Li impurity in Nb4N3 [No. 139] (element-rich limits at μ_i = μ_i(pure element) or where a vacancy formation energy reaches zero, other compounds neglected) was studied in PBEsol on r2SCAN geometries (remark: the same calculation in r2SCAN missed its lab check), where its Q (V_Nb mechanism, equilibrium, Nb-rich, from the most stable site) equals 5.66 eV and its activation energy for Nb-vacancy-mediated diffusion at equilibrium under N-rich conditions, referenced to the most stable site equals 3.62 eV.
Within RPBE on r2SCAN geometries, Pt impurity in Nb2N [No. 162] (element-rich limits at μ_i = μ_i(pure element) or where a vacancy formation energy reaches zero, other compounds neglected) (remark: the same calculation in r2SCAN missed its lab check) is found to have a Q (V_Nb mechanism, equilibrium, Nb-rich, from the most stable site) of 5.34 eV and an activation energy for Nb-vacancy-mediated diffusion at equilibrium under N-rich conditions, referenced to the most stable site of 4.12 eV.
Mn impurity in NbC [No. 225] (element-rich limits at μ_i = μ_i(pure element) or where a vacancy formation energy reaches zero, other compounds neglected) was studied in r2SCAN (remark: this method missed its lab check; this route is in doubt), where its Q (V_Nb mechanism, equilibrium, Nb-rich, from the most stable site) equals 7.47 eV, its activation energy for C-vacancy-mediated diffusion at equilibrium under Nb-rich conditions, referenced to the most stable site equals 5.85 eV, its activation energy for Nb-vacancy-mediated diffusion at equilibrium under C-rich conditions, referenced to the most stable site equals 7.41 eV and its Q (V_C mechanism, equilibrium, C-rich, from the most stable site) equals 6.04 eV.